First-principles data

We ran r2SCAN ΔSCF on r2SCAN+rVV10 geometries on a surface Ru atom (bonded to 9 Ru, and to Cl of the adsorbate; level with the adsorbate-free surface's top heavy atom; one of 2 alike) beside intact adsorbed Si2Cl6 on Ru(0001) (clean surface) (at a coverage of 0.99/nm²) (remark: its lab check passed, but had no case like this; at best metastable, as a reacted form is lower) and found that its EB(Ru 3d5/2) (EF = 0, calibrated to one experimental line) is 279.69 eV, its Ru 3d5/2 binding energy shift relative to the substrate peak is -0.31 eV, its initial-state component of the Ru 3d5/2 binding energy shift with respect to the substrate line is -0.25 eV and its relaxation contribution to the Ru 3d5/2 chemical shift with respect to the substrate peak is -0.06 eV.